Calculated properties

Formula & Case & Functional & Remark & Result \\
\hline
bare NiSi(010), in the setting Pnma, whose b is the shortest axis & surface Si atom (bonded to 4 Ni and Si, and to C of the adsorbate; level with the adsorbate-free surface's top heavy atom; one of 2 alike) beside reacted hexafluorobutadiene (split into C4F5 (on Ni and Si) and F (on Si)), coverage 0.89 per nm² & RPBE ΔSCF on r2SCAN+rVV10 geometries & its lab check passed, but had no case like this; the thin slab distorts; the surface is metastable, as it has a lower form; other products may be lower & binding energy of the Si 2p3/2 photoemission line (zero at the Fermi level, calibrated using one measured line) 99.19 eV; ΔE$_B$(Si 2p3/2) relative to the substrate line -0.49 eV \\
a-SiO$_2$ (4.1 Si-CH$_3$/nm²) & surface Si atom (bonded to 4 O; 2.2 Å below the adsorbate-free surface's top heavy atom) beside reacted RuO4 (turned into CH3O4Ru (with CH3 from the slab, on Si)), surface concentration Γ = 0.69 nm⁻² & PBEsol ΔSCF on r2SCAN+rVV10 geometries & its lab check passed, but had no case like this; one small patch, and a learned potential made the glass; other products may be lower & Si 2p3/2 core ionization energy (relative to the vacuum level of the surface with no adsorbate, calibrated using one experimental peak) 107.79 eV; ΔE$_B$(Si 2p3/2) relative to the substrate line -0.04 eV \\
Si-terminated bare CoSi$_2$(111) surface (outermost trilayer Si-Co-Si) & Si atom (bonded to 3 H and N) of intact adsorbed SiH3(NEt2), surface concentration Γ = 0.91 nm⁻² & r2SCAN ΔSCF on r2SCAN+rVV10 geometries & its lab check passed, but had no case like this; at best metastable, as a reacted form is lower & binding energy of the Si 2p3/2 photoemission line (zero at the Fermi level, calibrated using one measured line) 101.16 eV; ΔE$_B$(Si 2p3/2) relative to the substrate line 1.77 eV; Si 2p3/2 initial-state shift vs. the substrate line 0.28 eV; ΔBE_final(Si 2p3/2) vs. substrate peak 1.49 eV \\
bare (100)-oriented silicon surface with asymmetric dimers in a primitive (2×2) pattern & Si atom (in C3H9Si; bonded to 3 C, and to Si of the surface) of the adsorbed product of the step SiMe3(NMe2) → SiMe3* + NMe2*, surface concentration Γ = 0.85 nm⁻² & PBEsol ΔSCF on r2SCAN+rVV10 geometries & its lab check passed, but had no case like this; the product may have lower forms & Si 2p3/2 core ionization energy (relative to the vacuum level of the surface with no adsorbate, calibrated using one experimental peak) 104.93 eV; ΔE$_B$(Si 2p3/2) relative to the substrate line 0.59 eV \\